DFT results

zinc-blende-type ZnO alloyed with Sn, with cation-site fractions of 2.08% Sn and 2.08% compensating vacancies, no applied stress, one SQS realization with cell contents Zn46SnO48 | HSE06 on r2SCAN+rVV10 geometries (remark: not checked against measurements) | valence band edge relative to the wurtzite VBM, with levels aligned at the anions -0.12 eV | ΔCBM vs. wurtzite, anion alignment -0.16 eV
layered hexagonal (held flat) Al0.67Sc0.33N with Si on 4.17% of the cation sites and C on 4.17% of the anion sites, stress-free, one quasi-random Al30Sc16Si2C2N46 cell | HSE06 on r2SCAN+rVV10 geometries (remark: not checked against measurements) | valence band edge relative to the wurtzite VBM, with levels aligned at the anions 0.85 eV | ΔCBM vs. wurtzite, anion alignment -0.34 eV